- BaMg2AsSb (P3m1): DFT-HSE06 (remark: doubtful: it includes the strain energy of another functional's geometry) formation energy from the elements -1.00 eV per atom
- TaZrMo2P4 (Amm2): BEEF-vdW formation energy from the elements -0.82 eV per atom
- KLiHgS2 (I-4m2): DFT-r2SCAN formation energy from the elements -1.00 eV per atom
- Na4Ag2BrCl5 (Cmmm): r2SCAN+D3(BJ)-ATM (remark: doubtful: it includes the strain energy of another functional's geometry) formation energy from the elements -1.63 eV per atom
- Cs2KMoCl6 (Fm-3m): AM05 formation energy from the elements -1.51 eV per atom
- HfTiNbN3 (I4mm): DFT-HSE06 (remark: doubtful: it includes the strain energy of another functional's geometry) formation energy from the elements -1.55 eV per atom
- TaNb2N3 (P63/mmc): DFT-HSE06 (remark: doubtful: it includes the strain energy of another functional's geometry) formation energy from the elements -1.24 eV per atom
- ZrTaC (R3m): SevenNet-l3i5 (machine-learned potential) formation energy from the elements -0.58 eV per atom
- Sc4Zr3TiIn4 (C2/m): DFT-PBEsol formation energy from the elements -0.33 eV per atom
- BeCd3Te4 (Amm2): DFT-r2SCAN formation energy from the elements -0.48 eV per atom
- Ir4PdPt3 (I4/mmm): DFT-r2SCAN formation energy from the elements 0.14 eV per atom
- InSn (P63/mmc): MACE-MPA-0 (machine-learned potential) (remark: doubtful: it relaxed to a cell whose proportions differ from the given one's by over 8%) formation energy from the elements 0.10 eV per atom
- Ti2SiC (R3m): RPA@r2SCAN formation energy from the elements -0.75 eV per atom
- Ir2Ag5 (C2/m): DFT-r2SCAN formation energy from the elements 0.34 eV per atom
- Al2CF2 (P-3m1): DFT-r2SCAN formation energy from the elements -1.91 eV per atom
- Au5Cu (P4/mmm): DFT-HSE06 (remark: doubtful: it includes the strain energy of another functional's geometry) formation energy from the elements -0.03 eV per atom
- ZnZr2Sn (I4/mmm): r2SCAN-L formation energy from the elements -0.38 eV per atom
- Ge2O3 (R-3): r2SCAN+rVV10 formation energy from the elements -1.61 eV per atom
- NbVRh2Pt2Zn2 (C222): DFT-r2SCAN formation energy from the elements -0.60 eV per atom
- VMo2W3 (P4/mmm): MACE-MPA-0 (machine-learned potential) formation energy from the elements -0.06 eV per atom
- Sc4As3N (Pm-3m): PET-OMAD-S (machine-learned potential) formation energy from the elements -1.24 eV per atom
- MoSnPtS6 (Cm): r2SCAN+rVV10 formation energy from the elements -0.53 eV per atom
- Y2NiAuC (P4/mmm): DFT (LDA) formation energy from the elements -0.60 eV per atom
- AlSbO3 (R3m): DFT-PBEsol formation energy from the elements -2.13 eV per atom